Calculated properties

B3LYP-D4/C-PCM predicts that the second transition state for Ga–O bond cleavage in GaCl2(H2O)-OGa(OH)2(H2O) (Ga2O3 cluster model) by HF in aqueous solution (3 further explicit waters, etchant at 1 mol/L, a path on which the metal first binds the new group; at this point: Ga-O breaks) has a Ga-O bond distance (bond to the leaving group) of 2.908 Å and a magnitude of the imaginary wavenumber of 63 cm^-1.
r2SCAN molecular dynamics predicts that the recoil ejection of Zn(OH2) from the surface of a-InGaZnO4 with OH (reconstructed) + 5.2 HF nm⁻² (outward-normal kick to Zn(OH2) (2× Zn-O, 2× Zn-F surface bonds, Zn at −2.09 Å relative to the highest atom), 1.16 nm² cell area, 0 K, one trajectory, 14.45 eV recoil, fragment comprising the kicked atoms and ligands that remained bound to them, less any that dissociated) (remark: may be off, as the trajectory didn't conserve energy well; a learned potential made the glass) has a KE_⊥ of the departing fragment at 8.8 fs of 13.95 eV, a KE_⊥ of the departing fragment at 17.8 fs of 12.58 eV, a KE_⊥ of the departing fragment at 28.3 fs of 10.35 eV, a KE_⊥ of the departing fragment at 38.8 fs of 7.89 eV, a KE_⊥ of the departing fragment at 52.3 fs of 5.09 eV and a KE_⊥ of the departing fragment at 68.8 fs of 2.66 eV.
r2SCAN meta-GGA gives the H_i–Mg_Ti pair in tetragonal SrTiO3 (charge -1, atom: Mg with 6 O at 1.95 to 2.08 Å and 1 H at 1.98 Å, part of the defect) a ground-state Bader charge of Mg of 1.67 e.
PBEsol on HSE06 geometries gives a Pd_Al center in wurtzite AlN (charge -2, spin 1/2, about Cs symmetry, nucleus: Pd with 4 N at 2.15 to 2.31 Å, part of the defect and with the most spin) (remark: transition-metal guests' couplings missed their lab check; the orbital term is left out, and may be large) a ¹⁰⁵Pd isotropic hyperfine parameter a of 40.3 MHz and a dipolar ¹⁰⁵Pd hyperfine coupling constant T (A∥ = A_iso + 2T) of -34.0 MHz.
rev-vdW-DF2 gives the band of the rock of CH3 bonded to Si (mixed with the antisymmetric Si-C stretch of CH3 bonded to Si; the 2nd highest in wavenumber of 3 such; 2 modes per cell) at the reacting site after the step S-H* + SiMe3(NMe2) → S-SiMe3* + HNMe2 on zinc-blende ZnS(110), with one H2S for each top Zn, a third of them split into SH and H (1.2 nm² cell) (remark: not checked against measurements; the product may have lower forms) an IR intensity per cell from the dynamic dipole normal to the surface of 3.6 km/mol.
HSE06//r2SCAN+rVV10 gives the reaction H2O(g) → O(surface) + H2(g) on Ge(111) whose top Ge atoms each carry one H, after 21.7 O per nm² have adsorbed (surface unit cell of 1.25 nm²) (remark: r2SCAN+rVV10 missed its lab check on metals; a rebuilt layer, which a real surface needn't reach) a coverage-averaged reaction energy, 0 → this coverage of 0.13 eV.
optB88-vdW//rev-vdW-DF2 predicts that the reaction Ru(cod)(CO)3* → Ru(cod)(CO)2* + CO* on Ru(0001) precovered with 7.5 NH per nm² (1.59 nm² cell, cod: 1,5-cyclooctadiene) (remark: the same calculation in rev-vdW-DF2 missed its lab check on clean surfaces' barriers; the layer has a lower arrangement that the search missed) has an apparent activation energy relative to the gas-phase reactant of -2.91 eV.
HSE06 on r2SCAN+rVV10 geometries predicts that P21/c ZrO2 with 6.25% of the cations replaced by Ba and 6.25% by W (zero stress, one Zr28Ba2W2O64 special quasirandom structure (SQS)) (remark: not checked against measurements) has a HOMO energy relative to the polar Pca2_1 phase, anion-aligned of 0.02 eV and a conduction-band-minimum shift from the polar Pca21 phase's value, anion-aligned of 0.14 eV.
G0W0@ωB97X-D3(BJ)//ωB97X-D3(BJ) predicts that gaseous RuCpCl(CO)2 (name: dicarbonylchloro(cyclopentadienyl)ruthenium) (remark: not checked against measurements) has a binding energy of occupied level 1, counted from the highest, with levels of like energy grouped of 8.4 eV, a binding energy of occupied level 2, counted from the highest, with levels of like energy grouped of 8.8 eV, a binding energy of occupied level 3, counted from the highest, with levels of like energy grouped of 9.4 eV, a binding energy of occupied level 4, counted from the highest, with levels of like energy grouped of 10.4 eV, a binding energy of occupied level 5, counted from the highest, with levels of like energy grouped of 10.5 eV and a binding energy of occupied level 6, counted from the highest, with levels of like energy grouped of 10.8 eV.
r2SCAN+rVV10 gives the short-circuited MoN/wz-Zn0.67Mg0.33O/MoN heterostructure (Mo-terminated electrodes, all layers (0001)-oriented) (8 cation planes thick, ordered alloy with zigzag chains of the rarer cation, NiAs-type MoN strained to fit the film, single domain, planes counted from the interface that the polarization points away from) (remark: not checked against measurements; an interface reacted) a mean net Bader charge on the cations of cation layer 7 of 1.38 e and a mean net Bader charge on the cations of cation layer 8 of 0.92 e.
HSE06 hybrid DFT predicts that an O atom (bonded to 1 N at 1.23 Å and 1 Al at 1.89 Å with an angle of 121°; bonded to the added N; 2.9 Å into the amorphous Al2O3 from the interface) at an O vacancy with added N (charge +5; 1.8 Å into the amorphous Al2O3 from the interface) in a stack of bilayer of a-Al2O3 on top of a-InGaZnO4 (remark: one small model of the interface; includes a wider rearrangement of the stack; an unsure alignment; atoms move off their sites) has a ground-state IAO charge of O of -0.29 e.
r2SCAN meta-GGA gives an O atom (bonded to 3 Ga; 3.33 Å from the defect) (the lower in coupling of 2 such) at an O vacancy (charge +2; the missing O was bonded to 3 Ga; nearest metals Ga at 1.7 Å, Ga at 2.0 Å, Ga at 2.8 Å, Ga at 3.3 Å and Ga at 3.3 Å) in amorphous Ga2O3 (remark: such values missed their lab check; a learned potential made the glass; includes a lasting rearrangement of the glass) a ¹⁷O quadrupolar coupling constant C_Q of 6.58 MHz and an EFG asymmetry parameter η of 0.10.